With harmonic transition-state theory on optB88-vdW//rev-vdW-DF2, we obtain for CH3O* dissociation to HCHO* + H* at the (110) surface of tungsten (remark: the same calculation in rev-vdW-DF2 missed its lab check on barriers) a log10 k_fwd (s⁻¹) at 200 °C of 4.2, a log10 k_fwd (s⁻¹) at 300 °C of 5.7, a log10 k_fwd (s⁻¹) at 400 °C of 6.7 and a log10 kb (s⁻¹ per site, unit coverages) at 300 °C of 2.5.
With DFT-PBEsol, we obtain for Co at the (10-12)[1-210] symmetric tilt grain boundary in hcp Ru (1.46 solute atoms per nm²) (remark: the same calculation in r2SCAN missed its lab check) a min. E_seg, E(most stable segregation site) − E(most stable site in bulk Ru) of -0.55 eV.
With r2SCAN+rVV10, we obtain for Mo-site Sn in free-standing 2H-MoSe2 single layer (remark: a lower bound, as the guest's own compounds aren't counted; not checked against measurements) a defect formation energy in the neutral charge state, Mo-rich limit, α-Sn reference of 4.31 eV and a defect formation energy in the neutral charge state, Se-rich limit, α-Sn reference of 2.27 eV.
With r2SCAN molecular dynamics, we obtain for one impact of a neutral 25 eV Ar atom on Si0.5Ge0.5(100)-(2×1), with one Cl on each dimer atom (incident along the normal, on a line that passes 1.58 Å from Cl 1.9 Å above the top and 1.82 Å from Si 2.5 Å below the top, slab at 0 K, at the moment of the greatest force on the projectile) (remark: one trajectory, not a mean) a projectile force F_proj of 12.3 eV/Å, a distance r from the incident particle to the nearest Cl atom of 1.95 Å and an instantaneous penetration depth of the projectile from the topmost host atom (negative above it) of -2.75 Å.
Calculations on MoHCp(CO) adsorbed on Mo(110) with rev-vdW-DF2 (remark: this method missed its lab check) yield a formation energy referenced to solid Mo and gas-phase CH4, H2O and H2 of 4.06 eV.
Calculations on gaseous WClBr⁺ (quartet, cation of: bromochlorotungsten) with ωB97X-D3(BJ) yield a Hirshfeld charge on W of 0.76 e, a Hirshfeld charge on Cl of 0.08 e, a Hirshfeld charge on Br of 0.16 e, an unpaired spin population on tungsten from Hirshfeld analysis of 2.96, an unpaired spin population on chlorine from Hirshfeld analysis of 0.03 and an unpaired spin population on bromine from Hirshfeld analysis of 0.01.
Calculations on an O atom (bonded to 3 In and 1 Ga at 2.05 to 2.24 Å) in amorphous In-Ga oxide (In:Ga = 2:1) (defect-free, quenched sample 1) with LAK on r2SCAN geometries (remark: such values missed their lab check; a learned potential made the glass) yield a ¹⁷O quadrupole coupling C_Q (eQV_zz/h) of -1.82 MHz.
Calculations on a wurtzite-type AlN(0001) capacitor with Si-terminated CoSi2(111) electrodes at zero bias (8 cation planes thick, fluorite-type CoSi2 strained to fit the film, abrupt single-domain model, planes counted from the interface that the polarization points away from) with r2SCAN+rVV10 (remark: not checked against measurements; an electrode reconstructed) yield a PDOS of cation plane 7 at the Fermi level of 0.0030 per eV per cation and a PDOS of cation plane 8 at the Fermi level of 0.046 per eV per cation.
With DFT-HSE06, we obtain for wurtzite GaN with In on 4.17% of the cation sites (stress-free, one quasi-random Ga46In2N48 cell, single domain) (remark: not checked against measurements) a piezoelectric tensor element e33 of 0.79 C/m2, a piezoelectric tensor element e31 of -0.43 C/m2, a piezoelectric tensor element e15 of -0.30 C/m2 and an effective piezoelectric stress coefficient e31,f of a clamped film of -0.62 C/m2.
Calculations on Cu substituting for Hf in monoclinic HfO2 in P21/c, no. 14 (minimum-energy configuration at every charge state) with DD-r2SCAN (remark: not checked against measurements) yield a relaxation volume at charge -3, Fermi level at the top of the valence band of 9.8 Å^3, an Ω_rel for q = -3 with EF at the conduction-band minimum of 6.0 Å^3, a change in formation energy per unit tensile biaxial strain in the (001) plane for charge state -3 with the Fermi level at the valence band maximum of -208 meV/% and a linear coefficient of E_f(ε) for uniaxial stress in the [100] direction, ε > 0 in tension, charge state -3, εF at the VBM of -166 meV/%.
With a mean-field microkinetic model on r2SCAN+rVV10//rev-vdW-DF2 (worse than guessing on published processes), we obtain for thermal ALD of Ni2Si on Ni-terminated δ-Ni2Si(100) (axes b < a < c) from NiCp2, then SiHCl3, then H2 (doses: 10 Pa for 2 s then 100 Pa for 10 s then 100 Pa for 10 s, with 5 s purges) (remark: this model missed its lab check; the model has no sink for the precursor's carbon, so any that stays limits growth; some by-products' volatility is assumed; no growth of Ni2Si, with solid C favoured; that may be false, as this functional puts deposition too far uphill; the amount may depend on the film's assumed reach; not yet steady) a net Ni growth per cycle at 100 °C of 0.00 atoms/nm² and a net Si growth per cycle at 100 °C of 0.0064 atoms/nm².
With r2SCAN+rVV10, we obtain for the reaction Si-H + HF → Si-F + H2 of one molecule with one Si-H bond in hydrogenated amorphous silicon carbonitride (a-SiCN:H, 39 at.% H, Si36N22C28H54 cell) (at one Si–H bond of length 1.5 Å chosen for a low saddle-point energy, with nearest neighbours 1 H, 2 N and 1 C for the attacked atom and 1 Si for the leaving atom) (remark: this method missed its lab check on reaction energies; the glass is a bond-switching model) a ΔGr (byproduct removed to the gas phase, T = 25 °C, pi = 1 bar for every gas) of -1.68 eV, a ΔGr (byproduct removed to the gas phase, T = 400 °C, pi = 1 bar for every gas) of -1.60 eV and a ΔGr (byproduct removed to the gas phase, T = 900 °C, pi = 1 bar for every gas) of -1.52 eV.
Calculations on the gas-phase dissociative electron attachment e⁻ + MoF5(SH) → MoF4(SH) + F⁻ with r2SCAN-D4//ωB97X-D3(BJ) (remark: not checked against measurements) yield an Eth (thermochemical, 0 K) of 0.17 eV.
With B2GP-PLYP-D3(BJ)//ωB97X-D3(BJ), we obtain for dissociative electron capture by B(NH2) to form B + NH2⁻ in the gas phase (remark: not checked against measurements) an Eth (thermochemical, 0 K) of 4.86 eV.
Calculations on *SiHBr2 → *SiBr2 + *H on C54-TiSi2(111) (Si-terminated) with r2SCAN+rVV10//rev-vdW-DF2 (remark: the same calculation in rev-vdW-DF2 missed its lab check) yield an activation energy from the adsorbed reactant of 0.25 eV.
Calculations on one CO molecule in organosilicate glass (SiCOH) with one methyl group to three Si (modelled as Si30C10O55H30) (at one cell's bottleneck, in a ring of 11 Si and 11 O atoms, centred 1.73 Å from the nearest atom of the undisturbed glass, closest contact O to H 2.29 Å) with rev-vdW-DF2 on r2SCAN+rVV10 geometries (remark: not checked against measurements; the glass is a bond-switching model) yield an energy barrier for permeation from the gas phase to the highest saddle point on the most favourable path through the glass of 0.59 eV and a diffusion activation energy ED (maximum along the most favourable pathway through the glass, measured from the most stable site) of 0.87 eV.
Calculations on the gas-phase ligand exchange Cu(hfac)(vtms) + AlH3 → CuH(vtms) + AlH2(hfac) (hfac: hexafluoroacetylacetonate, vtms: vinyltrimethylsilane, SiC5H12) with PBE0-D3(BJ)//ωB97X-D3(BJ) (remark: not checked against measurements) yield an enthalpy of reaction at 298 K of -62.7 kJ mol⁻¹.
Calculations on O vacancy in amorphous In–Zn–O with a cation ratio In:Zn of 5:1 (174-atom supercell, sample 2) with DD-PBE0 (remark: a learned potential made the glass; not checked against measurements) yield a long-range Em from the lowest-energy site in the +2 charge state of 0.93 eV.
Calculations on a substitutional O dopant paired with a substitutional O dopant in cubic diamond (C) (minimum-energy configuration at every charge state) with DD-r2SCAN yield a relaxation volume at charge +2, Fermi level at the top of the valence band of 2.7 Å^3, an Ω_rel for q = +2 with EF at the conduction-band minimum of 4.4 Å^3, a change in formation energy per unit tensile biaxial strain in the (001) plane for charge state +2 with the Fermi level at the valence band maximum of -141 meV/%, a dE_f/dε for uniaxial stress ∥ [110] (ε > 0 in tension, q = +2, EF = E_VBM, min. over orientations) of -170 meV/% and a maximum strain derivative of the defect formation energy over orientations, uniaxial tension along [110], charge state +2, Fermi level at the VBM of 30 meV/%.
With DFT-r2SCAN, we obtain for 3C-SiC (F-43m) with Ge on 3.7% of the Si sites (1.8×10²¹ cm⁻³) (periodic array of neutral dopants, at the undoped r2SCAN lattice, no spin-orbit coupling) (remark: the same calculation in HSE06 missed its lab check) a calculated dopant-induced band-gap change ΔEg between host-derived band edges of 0.007 eV.
With DFT-HSE06, we obtain for oxygen vacancy near the a-SiO2/a-InGaZnO4 interface (model 2) (site with 1 Si and 2 Zn neighbors in amorphous SiO2, 0.5 Å away from interface 2) (remark: one site in one model; includes a wider rearrangement of the stack; not converged with the cell's size; this method missed its lab check) a defect level (+2/0) above EV of a-InGaZnO4 of 2.60 eV, an E_CBM(a-InGaZnO4) − ε(+2/0) of 0.02 eV, a defect level (+2/0) above EV of a-SiO2 of 3.36 eV and an E_CBM(a-SiO2) − ε(+2/0) of 4.12 eV.
Calculations on gaseous NiI2 (10 Pa diluted in 100 Pa N2) with unimolecular rate theory on ωB97M-V//PBE0-D3(BJ) (remark: this method missed its lab check on main-group rates; spin-orbit coupling is treated only roughly) yield a log10 of an upper bound on the total one-step unimolecular decomposition rate in s⁻¹ at 100 °C of -18.3, a log10 of an upper bound on the total one-step unimolecular decomposition rate in s⁻¹ at 200 °C of -12.3, a log10 of an upper bound on the total one-step unimolecular decomposition rate in s⁻¹ at 300 °C of -8.5, a log10 of an upper bound on the total one-step unimolecular decomposition rate in s⁻¹ at 400 °C of -5.8 and a lower bound on the temperature at which the total one-step unimolecular decomposition rate reaches 0.01 s⁻¹ of 630 °C.
Calculations on substitutional As at the Ir site 0.6 Å below the Si-terminated IrSi(011) surface (unit cell with b < a < c, As leaves the site during geometry optimization) with r2SCAN+rVV10 on rescaled rev-vdW-DF2 geometries (remark: the same calculation in rev-vdW-DF2 missed its lab check on pure metals) yield a substitutional incorporation energy (As source: gaseous AsH3 minus 3/2 H2, Ir sink: crystalline Ir) of 0.14 eV.
Calculations on L12 TaIr3 in Pm-3m with PBEsol + Boltzmann transport with electron-phonon scattering (remark: the same calculation in r2SCAN missed its lab check) yield an intrinsic (phonon-limited) resistivity ρ at 295 K of 7.87 uOhm cm and a phonon-limited electron mean free path at 295 K, calculated as ρλ divided by the phonon-limited resistivity of 16.4 nm.